Calculated properties

amorphous InGaZnO$_{4}$ generated with a cooling rate of 3 K/ps, O atom (bonded to 2 Ga and 1 Zn; 3.47 Å from the defect) at an O vacancy (charge +2; the missing O was bonded to 1 Ga and 2 Zn; nearest metals Ga at 2.0 Å, Zn at 2.1 Å, Zn at 2.7 Å, Ga at 3.1 Å and Ga at 3.1 Å)
functional: r2SCAN meta-GGA
remark: not checked against measurements; a learned potential made the glass; the structure isn't a minimum in HSE06; includes a lasting rearrangement of the glass; without the cell's charged background, about 0.2 eV higher per unit of positive charge; with the core hole its sign may differ
initial-state O 1s binding energy relative to the average for oxygen in the defect-free film: -0.22 eV
initial-state chemical shift of the O 1s XPS binding energy from the same atom's defect-free value: -0.32 eV